Crystal  Symmetry  Case  Theory  Remark  Result
the gas-phase reaction SiH3(OtBu) → SiH3 + OtBu  -  -  a collision-limit estimate on PBE0-D3(BJ)  not checked against measurements  log10 of an upper bound on the high-pressure rate constant in s⁻¹ (200 °C) -29.6; log10 of an upper bound on the high-pressure rate constant in s⁻¹ (300 °C) -21.2; log10 of an upper bound on the high-pressure rate constant in s⁻¹ (400 °C) -15.3
Cu  Fm-3m, No. 225  Zn_Cu-O_i pair, 108-site supercell, 1.98 Å apart, sharing no host neighbours, O beside 5 Cu  PBEsol on rescaled r2SCAN geometries  not checked against measurements  binding energy (positive if they attract) 0.061 eV
reaction Ni(tmeda)* → Ni* + tmeda* on Si-terminated NiSi2(111)  -  tmeda: tetramethylethylenediamine  harmonic transition-state theory on r2SCAN+rVV10//rev-vdW-DF2  the same calculation in rev-vdW-DF2 missed its lab check on barriers  log10 of the forward rate constant in s⁻¹ (200 °C) 7.6; log10 of the forward rate constant in s⁻¹ (300 °C) 8.5; log10 of the forward rate constant in s⁻¹ (400 °C) 9.2; log10 of the backward rate constant in s⁻¹ (300 °C, per site at unit coverages) 9.7
a-SiO₂ (4.1 OH/nm²)  -  bis(2,4-dimethylpentadienyl)ruthenium adsorbed on a full inhibitor layer of (dimethylamino)trimethylsilane (bound by SiMe3(NMe2) + H* → SiC3H9* + C2H7N; 2.8 per nm²), less one molecule per cell,, 1.45 nm² cell  rev-vdW-DF2//r2SCAN+rVV10  not checked against measurements; one patch of a glass that a learned potential made; the slab has a lower form  molecular adsorption energy (negative if bound) -0.68 eV
gaseous CuMe2⁺  -  singlet, rearranged, cation of: dimethylcopper  ωB97X-D3(BJ)  -  Hirshfeld charge on the Cu atom 0.75 e
polar orthorhombic (Pca21) Hf₀.₅Zr₀.₅O₂ with Y on 12.5% of the cation sites and compensating vacancies on 3.12% of the O sites  -  (001) film at -2% biaxial strain, one quasi-random Hf14Zr14Y4O62 cell  r2SCAN+rVV10  -  density 7.983 g/cm³; effective polar phonon frequency 299 cm-1
gaseous trimethylbismuth (BiMe3)  -  C atom (bonded to 3 H and Bi; one of 3 alike), isolated molecule  RPBE ΔSCF on r2SCAN+rVV10 geometries  its lab check passed, but lacked some of these elements  core-level C 1s binding energy (from the vacuum level, calibrated to one measured line) 289.45 eV; core-level C 1s binding-energy shift (relative to C bonded to 4 H in gaseous CH4) -1.39 eV
a 2-atom Mg cluster on monolayer WSe2  -  lowest flat-lying form  r2SCAN+rVV10  -  shortest Mg-Mg distance within the cluster 3.13 Å; shortest distance to a surface Se atom 2.99 Å; net Bader charge on the cluster 1.01 e; net Hirshfeld spin moment on the cluster 0.0 μB; adhesion energy against the free cluster frozen in this shape (positive if bound) 0.81 eV
Si substituting for Hf at the 180° domain wall on (100) in ferroelectric orthorhombic (Pca2_1) HfO₂  -  with the tetragonal pattern kept and the polar layers in register, charge 0, defect at (0.5, 0, 0.5) of the non-polar parent's cell, one defect per 51 Å² of wall, wall moving with oxygen staying in its cation tetrahedron  HSE06 on r2SCAN+rVV10 geometries  not checked against measurements; depends on the cell's width  barrier for the same area of wall without the defect 0.337 eV
non-crystalline In–Ga–Zn oxide with [In]:[Ga]:[Zn] = 4:1:1  -  O atom (bonded to 2 In, 1 Ga and 1 Zn at 1.97 to 2.23 Å), defect-free, quenched sample 4  r2SCAN with semicore states  such values missed their lab check; a learned potential made the glass  quadrupole coupling C_Q of ¹⁷O -2.28 MHz
a shorted capacitor of polar (Pca21) Hf0.5Zr0.5O2 (111) between Ru(0001) electrodes  -  6 cation planes thick, ordered alloy, hcp Ru strained to fit the film, abrupt single-domain model, polarization counted from cubic fluorite, with Si in place of all the outermost cations at its top interface, polarized toward the top interface  r2SCAN+rVV10  not checked against measurements; the film became distorted at an interface  out-of-plane electric field in the film (negative if it opposes the polarization) 3.2 MV/cm
Si2N2O  Cmc21  vacancy of N, net spin 0 μB at charge +3 and 1 μB at charge +2  r2SCAN  the same atoms are lower as another defect; one charge is never the lowest (negative U); one vibration describes it poorly; from an extrapolated curve; such values missed their lab check  Huang Rhys factor (charge +3, from the geometry of charge +2) 39
gas-phase electron-impact dissociative ionization e + RuF₃(NH₂) → RuF₂(NH₂)⁺ + F + 2e  -  -  CCSD(T)//ωB97X-D3(BJ)  not checked against measurements; a ground state's spin is unsure; spin-contaminated  thermochemical threshold energy at 0 K 12.36 eV
amorphous In-Zn mixed oxide with a molar In-to-Zn ratio of 1:1  -  In atom (bonded to 5 O; 3.20 Å from the defect) at an O vacancy holding one H (charge -1; as H on metal; the missing O was bonded to 2 In and 1 Zn; nearest metals In at 1.6 Å, In at 1.8 Å, Zn at 2.3 Å, In at 3.2 Å and In at 3.3 Å)  HSE06 on r2SCAN geometries  such values missed their lab check, which had only other elements; a learned potential made the glass; the structure isn't a minimum in HSE06; it may ionize in a larger cell; metals trap two of the electrons, and in HSE06 such forms are almost never as stable as charge +1  quadrupole coupling C_Q of ¹¹⁵In 310 MHz
bare molybdenum(110)  -  reaction MoF6 → MoF4* + F* + F*, 1.12 nm² cell, gas at 10 Pa  transition-state theory on rev-vdW-DF2//r2SCAN+rVV10  this method missed its lab check on sticking probabilities; an upper limit; no saddle was found  log10 of the net rate per site in s⁻¹, ignoring competing reactions (150 °C) 4.2; log10 of the net rate per site in s⁻¹, ignoring competing reactions (250 °C) 4.2; log10 of the net rate per site in s⁻¹, ignoring competing reactions (350 °C) 4.2; log10 of the net rate per site in s⁻¹, ignoring competing reactions (450 °C) 4.1
antipolar Pbca phase of ZrO₂ with 12.5% Ge substitution on the cation sublattice  -  stress-free, one quasi-random Zr28Ge4O64 cell  LDA  not checked against measurements  shortest edge of the pseudocubic cell 4.973 Å; middle edge of the pseudocubic cell 5.019 Å; longest edge of the pseudocubic cell 5.165 Å